Calculated properties

We ran r²SCAN+rVV10//rev-vdW-DF2 on SiHCl3 adsorbed on Si-terminated tetragonal MoSi2(112) precovered with 4.0 PF3 per nm² (1.24 nm² surface supercell) (remark: the same calculation in rev-vdW-DF2 missed its lab check on clean surfaces; an adsorbed state may be short-lived; the layer has a lower arrangement that the search missed; the search may have missed a lower arrangement of the layer) and found that its E_ads (negative if bound) is -0.53 eV and its change in E_ads with respect to the pristine surface (positive = less strongly bound) is -0.12 eV.
We ran optB88-vdW//rev-vdW-DF2 on the reaction CH* → C* + H* on Co/Si-terminated CoSi(100) precovered with 15.4 Si per nm² (1.17 nm² cell) (remark: not checked against measurements; the surface itself rearranges; the layer rearranges into a higher form than its reference, and a lower one may exist) and found that its reaction energy at infinite separation of the adsorbed species is 0.59 eV.
We ran r2SCAN meta-GGA on an O atom (bonded to 2 Ga and 1 Zn; 3.63 Å from the defect) at an O vacancy holding one H (charge -1; as H on metal; the missing O was bonded to 2 Ga and 1 Zn; nearest metals Ga at 1.8 Å, Ga at 1.9 Å, Ga at 3.1 Å, Ga at 3.1 Å and Zn at 3.3 Å) in amorphous Ga-Zn oxide (Ga:Zn = 2:1) (remark: such values missed their lab check; a learned potential made the glass; metals trap two of the electrons) and found that its C_Q (e²qQ/h) of ¹⁷O is 5.08 MHz and its EFG tensor asymmetry is 0.38.
We ran rev-vdW-DF2//r²SCAN+rVV10 on the ligand transfer F* + Al(CH3)3 → CH3* + AlF(CH3)2, which hands CH3 to a top In atom (originally bonded to 3 O and 3 F; already with 2 CH3 in place of as many F; already 2.7 Å from its original site) on fluorinated bixbyite In2O3(111), with 3.4 F per nm² (1.78 nm² cell) (remark: not checked against measurements; other bonds change too) and found that its energy of reaction between the separated reactants and the separated products is -0.70 eV, its energy of the adsorbed product state with respect to the separated reactants is -3.03 eV and its desorption energy of the gaseous reaction product is 2.33 eV.
When dimolybdenum carbide (Pbcn) (ζ-Fe2N type, a < c < b, tensile σ along [010] only, all other stress components zero) is calculated with DFT (PBEsol) (remark: past the first instability in r2SCAN), the true stress in tension at 42.5% strain is 37.5 GPa.
When the mean spectrum of 8 random O atoms in a-InGaO (In:Ga = 3:1) (defect-free, melt-quenched sample 8, broadened by 1 eV, energy scale aligned to the experimental peak of ZnO) is calculated with LAK with a full core hole on r²SCAN geometries (remark: not checked against measurements; a learned potential made the glass), the maximum cross-section σ_max of the 1st of 2 O K-edge absorption peaks is 0.91 Mb and the O K-edge XAS peak cross-section (peak 2 of 2) is 0.72 Mb.
When an N dangling bond (backed by three Ga) near the interface of Al2O3 on GaN(0001) (1.1 Å into the GaN from interface 2, the N face, (000-1), of GaN against Al2O3, total charge 0, reaction: N• + H2 → N-H + H) is calculated with LC-ωPBE (remark: one path at one site in one model; the dangling bond's spin starts on another atom; not checked against measurements), the ΔE_rxn (separated reactants → separated products) is -0.38 eV.
When the removal of one surface atom as ZrI(g) on initially bare ZrN(100), after adsorbing 7.2 I per nm² (0.84 nm² cell) is calculated with rev-vdW-DF2//r²SCAN+rVV10 (remark: not checked against measurements; an upper bound), the lowest removal energy found among the sites, with any ligands supplied by the surface is 8.00 eV.
When amorphous indium titanium oxide (In:Ti = 5:1 in atomic ratio) with interstitial hydrogen (average of all samples) is calculated with r²SCAN + transition-state theory (remark: a learned potential made the glass; the activation energy is too high, to judge by measurements on In-Ga-Zn oxides), the log D (base 10, D in cm²/s) for the +1 charge state at 100 °C is -18.2, the log D (base 10, D in cm²/s) for the +1 charge state at 200 °C is -14.7, the log D (base 10, D in cm²/s) for the +1 charge state at 300 °C is -12.3 and the log D (base 10, D in cm²/s) for the +1 charge state at 400 °C is -10.7.
We ran HSE06 ΔSCF on r²SCAN geometries on a complex of antisite C on the Si sublattice and substitutional P on the Si site (C_Si–P_Si) in 4H-silicon carbide (P6_3mc) (4H polytype, charge -1, on the Si site with 4 C at 1.88 to 1.89 Å, atom: C with 3 C at 1.60 to 1.61 Å, part of the defect) (remark: such values missed their lab check) and found that its C 1s XPS chemical shift vs. the mean of all carbon sites in the defect-free crystal is 0.68 eV.
We ran r²SCAN+rVV10 on the ligand transfer F* + Zn(acac)2 → acac* + ZnF(acac), which hands acac to a top Li atom (originally bonded to 5 F) on LiF(100) (surface unit cell of 1.18 nm²) (remark: not checked against measurements; the ligand ends on another atom) and found that its energy of reaction between the separated reactants and the separated products is 1.59 eV.
We ran rev-vdW-DF2//r²SCAN+rVV10 on the removal of one surface atom as AlO(g) on initially bare NiAl(110), after adsorbing 26.0 O per nm² (0.92 nm² cell) (remark: not checked against measurements; a rebuilt layer, which a real surface needn't reach; an upper bound; its electronic state is in doubt) and found that its lowest removal energy found among the sites, with any ligands supplied by the surface is 7.79 eV.